Relaxed structures from a DFT study of the aqueous cleavage of the Si-N bond of Si(SiH3)3-NHSiH3 (a cluster model of silicon-rich nitride) by HF with H3O⁺; 3 further explicit waters, its parts already together

They can include metastable forms and fragments. Learned potentials proposed many of the starting structures.

The reactants' complex (1 F, 23 H, 1 N, 4 O and 5 Si atoms, charge +1, singlet), relaxed in B3LYP-D4 in a continuum of water:
34
pbc="F F F"
Si 0.529 0.304 2.724
Si 1.637 0.296 0.65
Si 2.73 2.347 0.282
Si 3.067 -1.556 0.429
N 0.315 0.127 -0.648
Si 0.79 0.051 -2.407
F -2.907 -1.084 1.755
O -2.639 -1.485 -2.029
O -1.032 -2.197 0.116
O -1.511 2.234 -0.159
O -3.445 0.284 -0.131
H -0.588 1.281 2.687
H 1.521 0.719 3.749
H 0.011 -1.045 3.053
H 3.422 2.709 1.544
H 1.723 3.386 -0.055
H 3.724 2.243 -0.814
H 2.286 -2.813 0.545
H 3.766 -1.522 -0.88
H 4.061 -1.474 1.528
H -0.364 0.917 -0.512
H -0.42 0.345 -3.193
H 1.302 -1.315 -2.623
H 1.841 1.07 -2.592
H -0.23 -0.743 -0.406
H -2.065 -1.959 -1.388
H -1.354 2.663 0.698
H -3.316 -2.127 -2.291
H -0.481 -2.93 0.43
H -1.631 -1.957 0.856
H -1.567 2.957 -0.804
H -3.157 -0.461 0.951
H -3.216 -0.3 -0.904
H -2.802 1.034 -0.163

The products' complex (1 F, 23 H, 1 N, 4 O and 5 Si atoms, charge +1, singlet), relaxed in B3LYP-D4 in a continuum of water:
34
pbc="F F F"
Si 1.562 1.469 1.054
Si 0.016 0.561 2.585
Si -2.185 1.346 2.306
Si 0.18 -1.776 2.825
N 1.305 -1.836 -1.151
Si 0.915 -3.493 -1.799
F 0.506 1.167 4.063
O 1.296 0.195 -3.057
O -1.108 1.081 -2.02
O -1.346 3.719 -1.371
O -0.811 -0.515 0.15
H 2.425 2.455 1.759
H 2.438 0.408 0.491
H 0.88 2.158 -0.068
H -2.289 2.236 1.12
H -2.598 2.127 3.505
H -3.137 0.218 2.136
H 0.533 -2.115 4.231
H -1.107 -2.439 2.492
H 1.235 -2.328 1.935
H 0.522 -1.445 -0.57
H 2.073 -3.904 -2.614
H 0.711 -4.359 -0.623
H -0.312 -3.318 -2.597
H 2.15 -1.818 -0.565
H 0.458 0.606 -2.734
H 1.439 -1.116 -1.913
H -1.199 2.044 -1.801
H -0.995 0.092 -0.616
H -1.862 0.87 -2.591
H -0.482 4.16 -1.408
H -1.599 3.762 -0.435
H 1.977 0.874 -2.93
H -1.592 -1.087 0.211

An intermediate (1 F, 23 H, 1 N, 4 O and 5 Si atoms, charge +1, singlet), relaxed in B3LYP-D4 in a continuum of water:
34
pbc="F F F"
Si -2.1 0.425 -2.085
Si -0.437 1.119 -0.577
Si 1.108 2.751 -1.263
Si -0.22 0.159 1.558
N -1.759 2.673 0.218
Si -3.307 2.151 0.97
F 0.677 -0.187 -1.25
O 2.386 -3.086 0.323
O 3.208 -0.758 -0.363
O 0.241 -2.89 -1.067
O 1.789 -3.088 2.837
H -1.568 0.522 -3.47
H -2.47 -0.993 -1.833
H -3.333 1.254 -1.999
H 2.407 2.527 -0.573
H 0.657 4.139 -0.976
H 1.343 2.626 -2.727
H -0.992 0.892 2.598
H -0.677 -1.255 1.543
H 1.214 0.173 1.95
H -1.201 3.215 0.888
H -3.371 0.675 0.884
H -4.419 2.761 0.213
H -3.308 2.588 2.381
H -1.939 3.321 -0.557
H 2.803 -2.174 0.093
H 0.279 -3.335 -1.928
H 2.143 -3.092 1.314
H 3.858 -0.774 -1.083
H 2.374 -0.438 -0.769
H 1.515 -3.109 -0.221
H 0.305 -1.93 -1.264
H 0.843 -2.913 2.974
H 1.949 -3.948 3.26
